Computed values

1. tetragonal Rb2Ba2OTe2 in No. 139: G0W0@HSE06 smallest direct quasiparticle gap from G0W0 on top of HSE06 4.48 eV, G0W0 offset of the lowest direct gap above the band gap (HSE06 starting point) 0.00 eV
2. cubic ordered Ge0.5Si0.5H in No. 198, start: HSE06: G0W0@HSE06 smallest direct quasiparticle gap from G0W0 on top of HSE06 4.43 eV, G0W0 offset of the lowest direct gap above the band gap (HSE06 starting point) 0.07 eV
3. rhombohedral Al(N3)3 in No. 148: G0W0@HSE06 smallest direct quasiparticle gap from G0W0 on top of HSE06 7.84 eV, G0W0 offset of the lowest direct gap above the band gap (HSE06 starting point) 0.47 eV
4. tetragonal K2TlBi2F10 in No. 83, start: HSE06: G0W0@HSE06 smallest direct quasiparticle gap from G0W0 on top of HSE06 5.55 eV, G0W0 offset of the lowest direct gap above the band gap (HSE06 starting point) 0.15 eV
5. luzonite-type In0.25Ga0.75As: G0W0@HSE06 smallest direct quasiparticle gap from G0W0 on top of HSE06 1.22 eV, G0W0 offset of the lowest direct gap above the band gap (HSE06 starting point) 0.00 eV [measured: In0.25Ga0.75As (alloy, F-43m): band gap = 1.18 eV (film, strained on GaAs, optical measurement)]
6. Cs4WS5 in P21, start: HSE06: G0W0@HSE06 smallest direct quasiparticle gap from G0W0 on top of HSE06 2.52 eV, G0W0 offset of the lowest direct gap above the band gap (HSE06 starting point) 0.03 eV
7. monoclinic Na2HgSiO4 in No. 7: G0W0@HSE06 smallest direct quasiparticle gap from G0W0 on top of HSE06 4.62 eV, G0W0 offset of the lowest direct gap above the band gap (HSE06 starting point) 0.07 eV
8. orthorhombic LiZn2O2F in No. 36: G0W0@HSE06 smallest direct quasiparticle gap from G0W0 on top of HSE06 5.12 eV, G0W0 offset of the lowest direct gap above the band gap (HSE06 starting point) 0.05 eV